Pt3SSe5 [P3m1], +3% biaxial strain in the (0001) plane, other dimensions held; r²SCAN+rVV10; calculated energy band gap 0.00 eV
LaRu2As2 [I4/mmm]; PBE (remark: without LO-TO splitting); maximum zone-center phonon frequency (no LO-TO splitting) 267 cm-1